Relaxed structures from a DFT study of AlH(N(CH3)3) adsorbed on Pt(111)

They can include metastable forms and reference structures, such as a clean host or a free molecule. Learned potentials proposed many of the starting structures, and made any amorphous part.

A slab (AlC3H10NPt76), relaxed in rev-vdW-DF2 with the first 38 atoms held:
91
Lattice="12.1874 0 0 -6.0937 10.5546 0 0 0 25" pbc="T T F"
Pt 0 0 6
Pt 4.811 0.555 6
Pt 9.622 1.111 6
Pt 2.245 1.667 6
Pt 7.056 2.222 6
Pt -0.321 2.777 6
Pt 4.49 3.333 6
Pt 9.301 3.889 6
Pt 1.924 4.444 6
Pt 6.735 5 6
Pt -0.641 5.555 6
Pt 4.169 6.111 6
Pt -3.207 6.666 6
Pt 1.604 7.222 6
Pt 6.414 7.777 6
Pt -0.962 8.333 6
Pt 3.849 8.888 6
Pt -3.528 9.444 6
Pt 1.283 9.999 6
Pt 3.207 0.37 8.283
Pt 8.018 0.926 8.283
Pt 0.641 1.481 8.283
Pt 5.452 2.037 8.283
Pt 10.263 2.592 8.283
Pt 2.886 3.148 8.283
Pt 7.697 3.703 8.283
Pt 0.321 4.259 8.283
Pt 5.132 4.814 8.283
Pt -2.245 5.37 8.283
Pt 2.566 5.925 8.283
Pt 7.377 6.481 8.283
Pt 0 7.036 8.283
Pt 4.811 7.592 8.283
Pt -2.566 8.147 8.283
Pt 2.245 8.703 8.283
Pt -5.132 9.258 8.283
Pt -0.321 9.814 8.283
Pt 4.49 10.369 8.283
Pt 1.604 0.184 10.537
Pt 3.853 1.85 10.539
Pt 1.28 2.961 10.536
Pt 3.534 4.625 10.545
Pt 0.96 5.735 10.542
Pt 5.779 6.29 10.549
Pt -1.599 6.845 10.54
Pt 3.212 7.403 10.537
Pt -4.171 7.958 10.544
Pt 0.647 8.518 10.536
Pt 5.459 9.065 10.546
Pt -1.92 9.625 10.545
Pt 2.897 10.188 10.547
Pt 6.427 0.747 10.55
Pt 11.221 1.296 10.552
Pt 8.665 2.411 10.573
Pt 6.106 3.51 10.556
Pt -1.297 4.071 10.566
Pt 8.341 5.177 10.597
Pt 4.814 0.56 12.839
Pt 2.254 1.67 12.839
Pt -0.264 2.771 12.844
Pt 1.928 4.448 12.843
Pt -0.611 5.565 12.843
Pt -3.138 6.809 12.849
Pt 1.616 7.227 12.839
Pt -0.918 8.36 12.846
Pt 3.861 8.872 12.845
Pt -3.526 9.491 12.847
Pt 1.295 9.982 12.831
Pt -6.077 10.553 12.843
Pt 9.664 1.041 12.898
Pt 7.021 2.199 12.898
Pt 4.457 3.314 12.851
Pt 6.597 4.989 12.872
Pt 4.132 6.126 12.852
Pt 6.414 7.789 12.857
Pt 9.385 3.838 12.957
H 8.685 2.315 13.789
Al 8.289 5.307 14.493
H 7.811 7.533 16.356
N 8.275 5.463 16.466
H 6.394 6.452 16.45
H -2.124 6.606 16.451
H -1.886 4.844 16.618
H 8.367 3.361 16.749
H 6.714 4.037 16.663
C 7.411 6.625 16.827
C -2.512 5.693 16.923
C 7.73 4.205 17.047
H 7.393 6.743 17.922
H -2.495 5.799 18.019
H 7.706 4.283 18.146
